First-principles data

According to transition-state theory on rev-vdW-DF2//r²SCAN+rVV10, the reaction HfCp(NMe2)3 → Hf(C5H5)(NMe2)2* + NMe2* (HfCp(NMe2)3 = (cyclopentadienyl)tris(dimethylamido)hafnium) at a full inhibitor layer of butylphosphonic acid (bound by BuPO3H2 → PC4H10O3* + ½ H2; 5.4 per nm²) on W (110), bare (surface cell area 1.48 nm², p = 10 Pa) (remark: not checked against measurements; a surface atom is drawn up, over an unknown barrier; from a constrained structure, not a true saddle; with estimated vibrations) has a base-10 logarithm of the unimolecular rate constant from the adsorbed state in s⁻¹ at 250 °C of -86.3.
At the transition-state theory on optB88-vdW//r²SCAN+rVV10 level, the reaction TiBr4 → TiBr3* + Br* (opening one of the surface's Si-Si bonds) on Si(100)-(2×1), with one H on each dimer atom (1.18 nm² cell, gas at 10 Pa) (remark: r2SCAN+rVV10 missed its lab check on sticking probabilities; with estimated vibrations) shows a base-10 logarithm of the unimolecular rate constant from the adsorbed state in s⁻¹ at 250 °C of -1.1.
According to transition-state theory on rev-vdW-DF2//r²SCAN+rVV10, the reaction HCOOH → O2CH* + H* (by O-H scission) on amorphous Al2O3 surface bearing 7.2 OH groups per nm² (surface cell area 1.11 nm², p = 10 Pa) (remark: this method missed its lab check on sticking probabilities; includes a surface proton's move; one patch of a glass that a learned potential made; the slab has a lower form; with estimated vibrations) has a base-10 logarithm of the unimolecular rate constant from the adsorbed state in s⁻¹ at 250 °C of 11.0.
At the transition-state theory on optB88-vdW//r²SCAN+rVV10 level, the reaction Hf(NEtMe)4 → Hf(NEtMe)3* + NEtMe* (Hf(NEtMe)4 = tetrakis(ethylmethylamido)hafnium) at a full inhibitor layer of butylphosphonic acid (bound by BuPO3H2 → PC4H10O3* + ½ H2; 5.4 per nm²) on Cu (111), bare (surface cell area 1.48 nm², p = 10 Pa) (remark: not checked against measurements; a surface atom is drawn up, over an unknown barrier; from a constrained structure, not a true saddle; its electronic state is in doubt; with estimated vibrations) shows a base-10 logarithm of the unimolecular rate constant from the adsorbed state in s⁻¹ at 250 °C of -22.7.
According to transition-state theory on ωB97M-V//r²SCAN+rVV10, the reaction O-[C3H9Si]* + HfCp(NMe2)3 → O-Hf(C5H5)(NMe2)2* + [C3H9Si]NMe2 (HfCp(NMe2)3 = (cyclopentadienyl)tris(dimethylamido)hafnium) at a full inhibitor layer of (dimethylamino)trimethylsilane (bound by SiMe3(NMe2) + H* → SiC3H9* + C2H7N; 2.8 per nm²) on amorphous SiO2 surface bearing 4.1 OH groups per nm² (surface cell area 1.45 nm², p = 10 Pa) (remark: not checked against measurements; an unconfirmed saddle; one patch of a glass that a learned potential made; the slab has a lower form; with estimated vibrations) has a base-10 logarithm of the unimolecular rate constant from the adsorbed state in s⁻¹ at 250 °C of -14.9.
At the transition-state theory on rev-vdW-DF2//r²SCAN+rVV10 level, the reaction Ru(EtCp)(dmpd) → C14H19Ru* + H* (by C-H scission, with the H going to the surface's N; Ru(EtCp)(dmpd) = (2,4-dimethylpentadienyl)(ethylcyclopentadienyl)ruthenium) on pristine (100) surface of TiN (surface cell area 1.16 nm², p = 10 Pa) (remark: this method missed its lab check on sticking probabilities; with estimated vibrations) shows a base-10 logarithm of the unimolecular rate constant from the adsorbed state in s⁻¹ at 250 °C of 2.8.
According to transition-state theory on rev-vdW-DF2//r²SCAN+rVV10, the reaction MoCl5 → MoCl4* + Cl* at a full inhibitor layer of methanesulfonic acid (bound by MeSO3H → CH3SO3* + ½ H2; 5.9 per nm²) on Mo (110), bare (surface cell area 1.54 nm², p = 10 Pa) (remark: not checked against measurements; each molecule is taken to wait as the bound ion; the adsorbed precursor is ionized, so this holds only at about one per cell; the inhibitors move aside, over an unknown barrier; with estimated vibrations) has a base-10 logarithm of the unimolecular rate constant from the adsorbed state in s⁻¹ at 400 °C of -10.6.
According to transition-state theory on rev-vdW-DF2//r²SCAN+rVV10, the reaction Mo(MeCp)(CO)2(NO) → Mo(MeCp)(CO)(NO)* + CO (Mo(MeCp)(CO)2(NO) = dicarbonyl(methylcyclopentadienyl)(nitrosyl)molybdenum) on Cu2O(100) model of the Cu native oxide, with 5.6 bridging OH sites per nm² (surface cell area 1.43 nm², p = 10 Pa) (remark: this method missed its lab check on sticking probabilities; with estimated vibrations) has a base-10 logarithm of the unimolecular rate constant from the adsorbed state in s⁻¹ at 250 °C of -2.4.
According to transition-state theory on optB88-vdW//r²SCAN+rVV10, the reaction Hf(OtBu)4 → Hf(OtBu)3* + OtBu* (Hf(OtBu)4 = tetrakis(tert-butoxo)hafnium) on amorphous Ta2O5 with 4.7 OH per nm² (1.27 nm² cell, gas at 10 Pa) (remark: r2SCAN+rVV10 missed its lab check on sticking probabilities; crowded by its periodic images; one patch of a glass that a learned potential made; the slab has a lower form; with estimated vibrations) has a base-10 logarithm of the unimolecular rate constant from the adsorbed state in s⁻¹ at 250 °C of 3.9.
At the transition-state theory on HSE06-D3(BJ)//r²SCAN+rVV10 level, the reaction O-H* + MoOF4 → O-MoF4(OH)* on native oxide of molybdenum, modeled as amorphous MoO3 with 4.1 OH per nm² (surface cell area 1.46 nm², p = 10 Pa) (remark: r2SCAN+rVV10 missed its lab check on sticking probabilities; an upper limit; from a constrained structure, not a true saddle; one patch of a glass that a learned potential made; with estimated vibrations) shows a base-10 logarithm of the unimolecular rate constant from the adsorbed state in s⁻¹ at 250 °C of 0.1.
According to transition-state theory on rev-vdW-DF2//r²SCAN+rVV10, the reaction O-[C3H9Si]* + MoO2Cl2 → O-MoOCl2(O[C3H9Si])* at a full inhibitor layer of (dimethylamino)trimethylsilane (bound by SiMe3(NMe2) + H* → SiC3H9* + C2H7N; 2.0 per nm²), less one molecule per cell, on (0001) surface of β-Si3N4 with 6.0 OH and 6.0 NH groups per square nanometre (surface cell area 1.50 nm², p = 10 Pa) (remark: not checked against measurements; an unconfirmed saddle; the slab has a lower form; with estimated vibrations) has a base-10 logarithm of the unimolecular rate constant from the adsorbed state in s⁻¹ at 400 °C of -5.9.
According to transition-state theory on ωB97M-V//r²SCAN+rVV10, the reaction Ru(tmm)(CO)3 → Ru(tmm)(CO)2* + CO (Ru(tmm)(CO)3 = tricarbonyl(trimethylenemethane)ruthenium) at a full inhibitor layer of butylphosphonic acid (bound by BuPO3H2 + OH* → PC4H10O3* + H2O; 3.3 per nm²), less one molecule per cell, on amorphous HfO2 surface bearing 6.7 OH groups per nm² (surface cell area 1.19 nm², p = 10 Pa) (remark: not checked against measurements; an unconfirmed saddle; one patch of a glass that a learned potential made; with estimated vibrations) has a base-10 logarithm of the unimolecular rate constant from the adsorbed state in s⁻¹ at 250 °C of -6.9.
At the transition-state theory on optB88-vdW//r²SCAN+rVV10 level, the reaction MoO2Cl2 → MoO2Cl* + Cl* at a full inhibitor layer of aniline (bound by aniline → C6H6N* + ½ H2; 2.0 per nm²), less one molecule per cell, on Co (0001), bare (surface cell area 1.47 nm², p = 10 Pa) (remark: not checked against measurements; from a constrained structure, not a true saddle; with estimated vibrations) shows a base-10 logarithm of the unimolecular rate constant from the adsorbed state in s⁻¹ at 400 °C of 10.4.
According to transition-state theory on ωB97M-V//r²SCAN+rVV10, the reaction MoO2Cl2 → MoO2Cl* + Cl* on amorphous WO3 with 4.1 OH per nm² (a model of tungsten's native oxide) (1.46 nm² cell, gas at 10 Pa) (remark: r2SCAN+rVV10 missed its lab check on sticking probabilities; one patch of a glass that a learned potential made; the saddle may be that of another motion; with estimated vibrations) has a base-10 logarithm of the unimolecular rate constant from the adsorbed state in s⁻¹ at 250 °C of 8.2.
At the transition-state theory on optB88-vdW//r²SCAN+rVV10 level, the reaction HfCl4 → HfCl3* + Cl* at a full inhibitor layer of aniline (bound by aniline → C6H6N* + H*; 4.5 per nm²), less one molecule per cell, on bare C54-TiSi2(001) (1.57 nm² cell, gas at 10 Pa) (remark: not checked against measurements; from a constrained structure, not a true saddle; the inhibitors move aside, over an unknown barrier; the slab has a lower form; the top may be a constrained point on the way into the layer; with estimated vibrations) shows a base-10 logarithm of the unimolecular rate constant from the adsorbed state in s⁻¹ at 250 °C of 5.3.
At the transition-state theory on rev-vdW-DF2//r²SCAN+rVV10 level, the reaction OctSH → C8H17S* + H* (by C-H scission; OctSH = 1-octanethiol) on Ru (0001), bare (surface cell area 1.57 nm², p = 10 Pa) (remark: this method missed its lab check on sticking probabilities; crowded by its periodic images; with estimated vibrations) shows a base-10 logarithm of the unimolecular rate constant from the adsorbed state in s⁻¹ at 250 °C of 6.5.
According to transition-state theory on optB88-vdW//r²SCAN+rVV10, the reaction HfCp(NMe2)3 → Hf(C5H5)(NMe2)2* + NMe2* (HfCp(NMe2)3 = (cyclopentadienyl)tris(dimethylamido)hafnium) on amorphous TiO2 with 4.1 OH per nm² (1.46 nm² cell, gas at 10 Pa) (remark: r2SCAN+rVV10 missed its lab check on sticking probabilities; a higher saddle may lie on the way; one patch of a glass that a learned potential made; the adsorbed molecule has a nearly broken bond; with estimated vibrations) has a base-10 logarithm of the unimolecular rate constant from the adsorbed state in s⁻¹ at 250 °C of 12.0.
At the transition-state theory on optB88-vdW//r²SCAN+rVV10 level, the reaction SiHCl3 → SiHCl2* + Cl* (opening one of the surface's Si-Ge bonds) on Si0.5Ge0.5(100)-(2×1), with one Cl on each dimer atom (1.22 nm² cell, gas at 10 Pa) (remark: r2SCAN+rVV10 missed its lab check on sticking probabilities; a lower path may exist; one random arrangement of the alloy; with estimated vibrations) shows a base-10 logarithm of the unimolecular rate constant from the adsorbed state in s⁻¹ at 250 °C of -12.8.